Crystal & Case & Functional & Remark & Result \\
\hline
4-atom Co cluster on CH3-covered Si(111) with full coverage of one CH3 on each top-layer Si atom & minimum-energy piled-up or vertical arrangement & r2SCAN+rVV10 & may include a change of the surface itself; an atom lies within the surface & shortest Co-Co distance in the cluster 2.38 Å; d_min to surface H 1.76 Å; net spin magnetisation of the cluster by Hirshfeld partitioning 3.7 μB; adhesion energy of the cluster to the support, without cluster relaxation energy (positive = attractive) 6.63 eV \\
a 6-atom Co cluster on bare TiC(100) & lowest heaped or upright form & r2SCAN+rVV10 & - & shortest Co-Co distance in the cluster 2.26 Å; d_min to surface C 1.85 Å; sum of the Bader charges of the cluster atoms 0.54 e; net spin magnetisation of the cluster by Hirshfeld partitioning 11.5 μB; adhesion energy of the cluster to the support, without cluster relaxation energy (positive = attractive) 11.15 eV \\
2-atom Co cluster on TiN(111) terminated by a complete O layer at the positions of the next N layer & lowest in energy among the flat-lying isomers & r2SCAN+rVV10 & its magnetic state differs between methods; an idealized termination & shortest Co-Co distance in the cluster 3.19 Å; d_min to surface O 1.93 Å; sum of the Bader charges of the cluster atoms 1.77 e; net spin magnetisation of the cluster by Hirshfeld partitioning 0.0 μB; adhesion energy of the cluster to the support, without cluster relaxation energy (positive = attractive) 4.46 eV \\